HSE06 ΔSCF on r2SCAN+rVV10 geometries run on (101) face of alpha-cristobalite SiO2 carrying 4.9 hydroxyls per square nanometre as single silanols, C atom (in C9H17HfN2; bonded to H, 2 C and Hf; one of 5 alike) of the adsorbed product of the step O-H* + HfCp(NMe2)3 → O-Hf(C5H5)(NMe2)2* + HNMe2, coverage 0.61 per nm² (remark: its lab check passed, but had no case like this; the product may have lower forms) finished: C 1s core-level binding energy (CLBE, from the surface's pre-adsorption vacuum level, aligned to one measured peak) = 290.37 eV